DFT results

DFT-r2SCAN run on Fe₂Ni₃Pt₄ (Fmm2, #42) (remark: doubtful: it includes the strain energy of another functional's geometry) finished: formation energy referenced to the I4/mmm phases of Fe₅Pt₄ and Ni₅Pt₄ = -82.01 meV/atom